First-principles data

| formula | symmetry | case | method | remark | result |
|---|---|---|---|---|---|
| CaHf2Pt2 | I4/mmm | - | rVV10 | - | volume 23 Å³ per atom |
| InAu2Bi | Pm, #6 | at 4 GPa | HSE06 hybrid DFT | doubtful: it relaxed to a cell whose proportions differ from the given one's by over 8% | DOS near E_F (about ±0.2 eV) 0.334 states/eV per atom; mean carrier speed at the Fermi energy 9.971 10⁵ m/s |
| HfTi3N4 | Pm-3m | - | PBEsol+SOC | - | DOS near E_F (about ±0.2 eV) 0.435 states/eV per atom |
| ZrAuGa | F-43m, #216 | - | DFT (PBEsol) | - | effective mass of electrons 0.36 m_e |
| In2Ga2AlSb5 | Imm2, #44 | - | PET-OMAD-S+D3(BJ) (machine-learned potential) | - | bulk modulus K 50 GPa |
| BaSr5SO3Te2 | Cm, #8 | - | r2SCAN meta-GGA | - | theoretical electronic band gap 1.6 eV |
| GeSi3 | Cm, #8 | - | HISS | - | theoretical direct band gap 1.684 eV |
| MgHf3As4 | Pm-3m | - | DFT (PBEsol) | - | Poisson's ratio (Hill) 0.258; polycrystalline longitudinal sound velocity 4.753 km/s; transverse wave speed c_T in a polycrystalline solid 2.715 km/s; Debye temperature from elastic constants 333.9 K |
| VP | P-6m2, #187 | - | r2SCAN meta-GGA | - | bulk resistivity at room temperature 25 micro-ohm cm |
| Hf2SnSSe5 | P3m1, #156 | +2.4% uniaxial strain along [11-20] | PET-OMAD-S+D3(BJ) (machine-learned potential) | - | energy difference ΔE with respect to the unstrained lattice 4.090 meV/atom; uniaxial stress σ (positive in tension) 2.381 GPa |
| Al2B5N6P | R3m, #160 | - | GFN1-xTB (tight binding) | - | volume 8 Å³ per atom |
| Ge6S5Te | C2/m, #12 | - | DFT (PBEsol) | - | formation energy from the elements -0.2 eV atom⁻¹ |
| Nb2TiMo4 | R3m, #160 | - | SevenNet-l3i5 (machine-learned potential) | - | lowest zone-center optical phonon frequency (negative if imaginary) 105.7 1/cm |
| ZrSSe | P21/m, #11 | -0.75% biaxial strain in the (100) plane | HSE06+D3 | - | theoretical direct band gap 1.475 eV; energy difference ΔE with respect to the unstrained lattice 1.370 meV/atom; mean in-plane stress σ_∥ (positive = tensile) -1.118 GPa |
| Ag8Al | I4/mmm, #139 | - | HSE03 | - | theoretical electronic band gap 0.0 eV |
| MnWPt10 | C2/m | - | PBEsol+SOC | not the ground state | net magnetic moment μ 0.4 Bohr magnetons per atom |
| tetradymite-type Sb2SeTe2 | R-3m | +4.5% shear strain between [1-100] and [0001] | sX-LDA | - | energy difference ΔE with respect to the unstrained lattice 3.830 meV/atom; shear stress τ 0.824 GPa |
| SiSn | P-6m2 | - | HSE06 hybrid DFT | - | theoretical electronic band gap 0.7 eV |
| InGaAlSb3 | C2221 | - | DFT (PBEsol) | - | theoretical electronic band gap 0.3 eV |
| In2Ag2SnSb | P4mm, #99 | - | HSE06 hybrid DFT | - | lowest zone-center optical phonon frequency (negative if imaginary) 28.27 1/cm |
| Zr2S2SeTe | P3m1, #156 | +1% biaxial strain in the (0001) plane | r2SCAN+D3(BJ) | - | unit-cell edge length a 3.802 Å; c-axis length 12.33 Å; theoretical density 4.876 g/cc; average nearest-neighbor distance 2.667 Å; minimum first-shell distance around Zr 2.593 Å; maximum first-shell bond length around zirconium 2.898 Å |
| TaGa2Al | I4/mmm, #139 | - | TM | - | volume 15 Å³ per atom |
| D019 Ti3Ga | - | - | HSE06 hybrid DFT | without LO-TO splitting | highest Γ-point phonon frequency 312 1/cm |
| W3MoSe8 | P-6m2, #187 | - | MN12-SX | - | theoretical electronic band gap 1.3 eV |